First-principles data

Formula; Symmetry; Case; Theory; Result
α-quartz SiO2; P3221; interstitial K, charge +1; r2SCAN; "O Bader charge averaged over 2 atoms located 2.4 Å from the center of the defect -1.62 e; O Bader charge averaged over 2 atoms located 2.6 Å from the center of the defect -1.62 e; O Bader charge averaged over 2 atoms located 2.7 Å from the center of the defect -1.62 e; Si Bader charge averaged over 2 atoms located 3.0 Å from the center of the defect 3.23 e; O Bader charge averaged over 2 atoms located 3.1 Å from the center of the defect -1.62 e; Si Bader charge averaged over 2 atoms located 3.1 Å from the center of the defect 3.23 e"
monoclinic hafnium(IV) oxide; P2₁/c, monoclinic; point defect P_Hf, charge -1, atom: O with 3 Hf at 2.06 to 2.11 Å, 2.8 Å from the defect; r2SCAN; "ground-state Bader charge of O -1.28 e; O Bader charge variation ΔQ with respect to the perfect lattice 0.07 e"